Formula, Space group, System, Theory, Remark, Result
tetragonal Zr2Si, I4/mcm, "Ru_Si center, 1 out of 8", GGA-PBEsol, -, density of states within about 0.4 eV of the Fermi level 0.765 states/eV per atom
(100) tetragonal Ru2YGeSi surface, I4mm, 4.2 Å thick film, DFT-LDA, -, density of states within about 0.2 eV of the Fermi level 0.931 states/eV per atom
monoclinic Zn3AsCl3, Pm, "Ge_As center, 1 out of 4", r²SCAN, doubtful, net spin moment of the cell 0.927 μB
cubic VKCl6, F-43m, "W_V center, 1 out of 4", B1WC, -, net spin moment of the cell 1 μB; largest spin moment on one atom 0.274 μB
orthorhombic MnZn2PN4, Fmm2, "In_Zn center, 1 out of 8", DFT-LDA, doubtful: it includes the strain energy of another functional's geometry, substitution energy 0.99 eV
hexagonal Nb2TaCN2, P-6m2, "O_N center (next to 3 Nb and 3 Ta), 1 out of 16", r²SCAN, -, lattice constant a 3.005 Å; lattice constant c 16.62 Å; mean distance from the doped site to its 6 nearest neighbours 2.264 Å; change in volume per atom 0.198 %
rhombohedral Hf7C3, R-3m, "neutral V_Hf center (site 1 of 4), simulation box of 30 atoms", GGA-PBEsol, -, density of states within about 0.4 eV of the Fermi level 0.671 states/eV per atom
(10-10) trigonal RhLiSe2 surface, P-3m1, 16.3 Å thick film, DFT-LDA, -, work function 5.34 eV